Calculated properties

With SOGGA, we obtain for a Pb$_{\mathrm{Al}}$ center (8-fold site) in rhombohedral Al$_3$HfNi$_4$ (space group R$\bar{3}$m) (1 in every 12 substituted) a mean density of states in a window of roughly ±0.4 eV centred on E$_F$ of 0.504 states/eV per atom.
With rVV10, we obtain for a neutral Ta-on-Mo antisite (site 2 of 2) in Ta2Mo2S3Se5 (space group P3m1) (36-atom cell) a mean density of states in a window of roughly ±0.4 eV centred on E$_F$ of 0.502 states/eV per atom.
Calculations on Te substituting for S (next to 2 Sn and 1 Zr) in ZrTiSn2S8 (space group P2/m) (1 in 16) with SOGGA11 yield a mean density of states in a window of roughly ±0.4 eV centred on E$_F$ of 0.186 states/eV per atom.
With AM05, we obtain for an Y$_{\mathrm{K}}$ center in cubic HfK$_2$O$_6$Ta (space group Fm$\bar{3}$m) (1 in every 8 substituted) a mean density of states in a window of roughly ±0.4 eV centred on E$_F$ of 0.359 states/eV per atom.
Calculations on a Hf$_{\mathrm{La}}$ center (12-fold site) in monoclinic La$_2$Sn$_5$ (space group P2/m) (1 in every 8 substituted) with hybrid DFT (HSE06) (remark: doubtful: this method may have relaxed the cell to another structure than the given one) yield a mean density of states in a window of roughly ±0.4 eV centred on E$_F$ of 0.397 states/eV per atom.
Calculations on an Ir$_{\mathrm{Pt}}$ center in trigonal In$_3$Pt$_2$ (space group P$\bar{3}$m1) (1 in every 12 substituted) with TM yield a mean density of states in a window of roughly ±0.4 eV centred on E$_F$ of 0.255 states/eV per atom.
With hybrid DFT (HSE06), we obtain for Co substituting for Pd (next to 6 Hg and 3 La) in LaPdHg (space group P31m) (1 in 9) a mean density of states in a window of roughly ±0.4 eV centred on E$_F$ of 0.572 states/eV per atom, an electron spin polarization in an energy window around E$_F$ of -0.58 %, a net μ$_{spin}$ per cell of 1.913 μ_B and a largest atomic spin magnetic moment of 1.997 μ_B.
Calculations on trigonal AsCo$_6$P$_5$Ta$_3$ (space group P31c) (dopants far apart) with DFT (PBEsol) yield a mean density of states in a window of roughly ±0.4 eV centred on E$_F$ of 0.592 states/eV per atom and a pairwise interaction energy ΔE$_{int}$ (positive = repulsive) of -0.034 eV.
Calculations on a Zr$_{\mathrm{La}}^{×}$ center in tetragonal La$_2$Pd$_9$Zr (space group P4/mmm) (24-atom simulation cell) with vdW-DF-cx yield a mean density of states in a window of roughly ±0.4 eV centred on E$_F$ of 0.174 states/eV per atom.
With DFT (PBEsol), we obtain for a Va$_{\mathrm{Ti}}^{×}$ center in cubic As$_3$Ti$_4$ (space group I$\bar{4}$3d) (28-atom simulation cell) a mean density of states in a window of roughly ±0.4 eV centred on E$_F$ of 0.727 states/eV per atom.
Calculations on Ba2AuGa3Al4 (space group P-4m2) with hybrid DFT (HSE06) yield a mean density of states in a window of roughly ±0.4 eV centred on E$_F$ of 0.297 states/eV per atom.
Calculations on a neutral Ga vacancy (3-fold site) in Ba2Sr3Ga5Sn (space group P-6m2) (33-atom cell) with hybrid DFT (HSE06) yield a mean density of states in a window of roughly ±0.4 eV centred on E$_F$ of 0.221 states/eV per atom.
With HSE12, we obtain for a Cd$_{\mathrm{Mg}}$ center (site 1 of 4) in tetragonal AlIn$_2$Mg$_9$ (space group P4/mmm) (1 in every 36 substituted) a mean density of states in a window of roughly ±0.4 eV centred on E$_F$ of 0.327 states/eV per atom.
Calculations on a neutral Co-on-Ni antisite (next to 6 Co, 2 Ni and 4 Ru) in Ru2Co3Ni2 (space group Cm) (28-atom cell) with DFT (PBEsol) yield a mean density of states in a window of roughly ±0.4 eV centred on E$_F$ of 1.440 states/eV per atom, an electron spin polarization in an energy window around E$_F$ of -12.99 %, a net μ$_{spin}$ per cell of 15.65 μ_B and a largest atomic spin magnetic moment of 1.264 μ_B.
With DFT-LDA, we obtain for MgZr6Sn (space group P-6m2) a mean density of states in a window of roughly ±0.4 eV centred on E$_F$ of 0.954 states/eV per atom.
With vdW-DF2, we obtain for a Va$_{\mathrm{Y}}^{×}$ center in tetragonal Ca$_2$PtSrY (space group P4/mmm) (30-atom simulation cell) a mean density of states in a window of roughly ±0.4 eV centred on E$_F$ of 0.878 states/eV per atom.
With hybrid DFT (HSE06), we obtain for orthorhombic Ge$_2$PdPt (space group Pmn2$_1$) a mean density of states in a window of roughly ±0.4 eV centred on E$_F$ of 0.233 states/eV per atom.
With OFR2, we obtain for a H$_{\mathrm{i}}^{×}$ center in trigonal HfS$_2$SnTe$_2$ (space group P$\bar{3}$m1) (24-atom simulation cell) a mean density of states in a window of roughly ±0.4 eV centred on E$_F$ of 0.256 states/eV per atom.
Calculations on a neutral Ca vacancy in SrCaGa4 (space group F-43m) (48-atom cell) with DFT (PBEsol) (remark: doubtful) yield a mean density of states in a window of roughly ±0.4 eV centred on E$_F$ of 0.541 states/eV per atom.
Calculations on Pd substituting for Cu (site 2 of 2) in SrCu (space group P63/mmc) (1 in 16) with AM05 yield a mean density of states in a window of roughly ±0.4 eV centred on E$_F$ of 0.584 states/eV per atom.
Calculations on Mo substituting for Ti (site 1 of 5) in Ti5Ga11 (space group P4mm) (20% Mo) with hybrid DFT (HSE06) yield a mean density of states in a window of roughly ±0.4 eV centred on E$_F$ of 0.303 states/eV per atom, an electron spin polarization in an energy window around E$_F$ of 2.79 %, a net μ$_{spin}$ per cell of 0.927 μ_B and a largest atomic spin magnetic moment of 1.012 μ_B.
Calculations on a neutral In vacancy (next to 2 In and 10 Ti) in Ti5In3 (space group Cmmm) (32-atom cell) with DFT-LDA yield a mean density of states in a window of roughly ±0.4 eV centred on E$_F$ of 1.287 states/eV per atom.
Calculations on hexagonal Ca$_5$Pb$_3$ (space group P6$_3$/mcm) with DFT-LDA yield a mean density of states in a window of roughly ±0.4 eV centred on E$_F$ of 0.658 states/eV per atom.
Calculations on trigonal Al$_3$Cu$_2$ (space group P$\bar{3}$m1) with DFT (PBEsol) yield a mean density of states in a window of roughly ±0.4 eV centred on E$_F$ of 0.270 states/eV per atom.
With rev-vdW-DF2, we obtain for CaTi2O4 (space group Cmcm) a mean density of states in a window of roughly ±0.4 eV centred on E$_F$ of 0.428 states/eV per atom.
Calculations on a Va$_{\mathrm{Se}}^{×}$ center (site 2 of 9) in trigonal ordered PtSe$_{1.8}$Te$_{0.2}$ (space group P3m1) (60-atom simulation cell) with rVV10 yield a mean density of states in a window of roughly ±0.4 eV centred on E$_F$ of 0.339 states/eV per atom.
With DFT (PBEsol), we obtain for Ta substituting for Hf in Hf2Ge (space group I4/mcm) (1 in 16) a mean density of states in a window of roughly ±0.4 eV centred on E$_F$ of 0.423 states/eV per atom.
With rev-vdW-DF2, we obtain for a Zn$_{\mathrm{Ga}}$ center in tetragonal GaGe$_3$Ni$_4$Sc$_2$ (space group P$\bar{4}$m2) (1 in every 4 substituted) a mean density of states in a window of roughly ±0.4 eV centred on E$_F$ of 0.633 states/eV per atom.
Calculations on an Y$_{\mathrm{i}}^{×}$ center in tetragonal ordered YZn$_2$Ga$_{0.5}$Al$_{1.5}$ (space group P$\bar{4}$m2) (30-atom simulation cell) with r2SCAN+SOC yield a mean density of states in a window of roughly ±0.4 eV centred on E$_F$ of 0.294 states/eV per atom.
Calculations on a Ga$_{\mathrm{Sb}}^{×}$ center in hexagonal Ga$_3$Hf$_3$Sb$_3$Ti$_7$ (space group P$\bar{6}$2m) (32-atom simulation cell) with DFT (PBEsol) yield a mean density of states in a window of roughly ±0.4 eV centred on E$_F$ of 0.757 states/eV per atom.
Calculations on a Va$_{\mathrm{V}}^{×}$ center in tetragonal V$_2$W (space group I4/mmm) (27-atom simulation cell) with DFT (r2SCAN) yield a mean density of states in a window of roughly ±0.4 eV centred on E$_F$ of 1.197 states/eV per atom.
Calculations on Au substituting for Cu in HfCu4Al (space group F-43m) (1 in 16) with DFT (PBEsol) yield a mean density of states in a window of roughly ±0.4 eV centred on E$_F$ of 0.444 states/eV per atom.